Simulation summary

Calculations on a neutral Ru vacancy (4-fold site) in V2Ru3 in I4/mmm (25-atom cell) with LAK yield a density of states N(E) averaged over approximately E<sub>F</sub> ± 0.4 eV of 0.767 states/eV per atom.

Calculations on LaY3LuP5 in Cm with HSE06 hybrid DFT yield a density of states N(E) averaged over approximately E<sub>F</sub> ± 0.4 eV of 0.056 states/eV per atom.

With HSE06 hybrid DFT, we obtain for the (100) surface of LuMn2Ge2 in I4/mmm (3.8 Å film) (remark: doubtful) an electron work function of 4.12 eV.

With r2SCAN meta-GGA, we obtain for a neutral scandium-on-rhodium antisite (Sc<sub>Rh</sub>) in Sc<sub>2</sub>Rh<sub>6</sub>B in Fm-3m, No. 225 (36-atom simulation cell) an average outward displacement of the defect's nearest neighbors of 0.199 Å and a maximum atomic displacement in the host lattice of 0.199 Å.

With PET-OMat-S (machine-learned potential), we obtain for a neutral vacant molybdenum site (Va<sub>Mo</sub>) (site 2 of 4) in NbMo<sub>15</sub> in Pm-3m, No. 221 (in the molybdenum-rich limit, using a cell of 32 atoms) an E<sub>form</sub> of 3.11 eV.

With r2SCAN meta-GGA, we obtain for Ba substituting for Sr in Sr2Pt3AgSb4 in C222 (1 in 6) a unit-cell parameter a of 6.660 Å, a length of lattice vector b of 6.658 Å, a length of lattice vector c of 10.85 Å, an average distance from the dopant site to its 16 nearest neighbors of 3.609 Å and a relative change in volume per atom of 0.727 %.

Calculations on N substituting for Se in a sheet of SbSeCl (1 in 10) with HSE06 hybrid DFT (remark: doubtful) yield an EA of 6.23 eV.

Calculations on substitutional iridium (Ir<sub>Co</sub>) in hcp Co in P6<sub>3</sub>/mmc, No. 194 (substituted fraction x = 1/36) with r2SCAN meta-GGA yield a substitution energy of -0.03 eV.

With HSE06 hybrid DFT, we obtain for the (110) facet of Pd<sub>2</sub>NiTe<sub>4</sub> in C2/m, No. 12 (t<sub>film</sub> = 7.6 Å) a theoretical bandgap energy of 0.00 eV.

With DFT (PBEsol), we obtain for a free-standing 2D crystal of ordered InTe<sub>0.375</sub>Se<sub>0.375</sub>S<sub>0.25</sub> an E<sub>form</sub> of -0.40 eV per atom.

Calculations on Sr<sub>3</sub>Ga<sub>2</sub>O<sub>6</sub> in I4/mmm, No. 139 with MS1 yield a CBM effective mass of 0.35 m_e.

With DFT (PBEsol), we obtain for Nb<sub>3</sub>MoRu in Cmcm, No. 63 a density of states N(E) averaged over approximately E<sub>F</sub> ± 0.2 eV of 0.458 states/eV per atom, a G<sub>Hill</sub> of 98.71 GPa, a Hill-averaged Young's modulus of 259.6 GPa, a Voigt-Reuss-Hill Poisson ratio ν<sub>VRH</sub> of 0.315, an aggregate compressional wave velocity V<sub>P</sub> of 6.124 km/s and a transverse acoustic velocity v<sub>T</sub> in polycrystalline form of 3.181 km/s.

Calculations on a (010) thin film of La<sub>2</sub>YRhPd<sub>2</sub>Sn<sub>3</sub> (t<sub>film</sub> ≈ 13 Å, surface ∥ parent {10-10}_hex) with DFT (PBEsol) yield a density of states N(E) averaged over approximately E<sub>F</sub> ± 0.2 eV of 0.603 states/eV per atom.

With r2SCAN meta-GGA, we obtain for the (11-20) facet of ordered SrMg<sub>0.5</sub>Zn<sub>0.5</sub> in R3m, No. 160 (t<sub>film</sub> = 7.1 Å) a density of states N(E) averaged over approximately E<sub>F</sub> ± 0.2 eV of 0.894 states/eV per atom.

With v2-sregTM, we obtain for Ca<sub>9</sub>In<sub>3</sub>N<sub>2</sub> in P-3m1, No. 164 a density of states N(E) averaged over approximately E<sub>F</sub> ± 0.4 eV of 0.731 states/eV per atom.

Calculations on a neutral S vacancy (site 4 of 4) in MgCd5S4Te2 in P3m1 (36-atom cell, from the pure elements) with optB88-vdW (remark: doubtful: it includes the strain energy of another functional's geometry) yield an E<sub>form</sub> of 2.63 eV.